Calculated properties

Sb adatom defect on a suspended 1T-HfS₂ monolayer by HSE06 (remark: such sites, shapes and spins missed their lab check) => height of the Sb atom above the sheet's outer atomic plane (charge +1) 2.44 Å, Bader charge of the Sb atom (charge +1) 0.62 e, net spin moment (charge 0) 1 μB, distance from the Sb atom to its nearest neighbour, S (charge 0) 2.44 Å, height of the Sb atom above the sheet's outer atomic plane (charge 0) 1.89 Å, Bader charge of the Sb atom (charge 0) 0.33 e